Computed values

At the DFT (r2SCAN) level, vanadium (V, which isn't a vacancy) on Ti's site in anatase TiO2 (I41/amd) (net spin 0 μB at charge +1 and 1 μB at charge 0) shows a mass-weighted displacement ΔQ between the charge states (+1/0) of 1.61 amu^½ Å and a largest displacement of an atom between the charge states (+1/0) of 0.12 Å.
According to binary-encounter-Bethe (BEB) theory on G0W0 levels//ωB97X-D3(BJ), gaseous BH3(PMe3) (name: trihydrido(trimethylphosphine)boron) (remark: not checked against measurements) has a total electron-impact ionization cross section at 100 eV of 15.8 Å², a total electron-impact ionization cross section at 200 eV of 12.1 Å², a total electron-impact ionization cross section at 500 eV of 6.90 Å² and a total electron-impact ionization cross section at 1000 eV of 4.14 Å².